Calculated properties

crystal & symmetry & method & result \\
\hline
TiAgCsCl₆ & P312, No. 149 & r2SCAN+rVV10 shifted to the HSE06 gap & ordinary index no at 589 nm (E ⊥ c) 2.05; real part of the refractive index for E ∥ c at 589 nm 1.84 \\
ZrScN₂ & R3̄m, No. 166 & DFT-r2SCAN & lightness (L*) 78; redness (a*) 20; CIELAB b* 71; CIELAB chroma C* 74 \\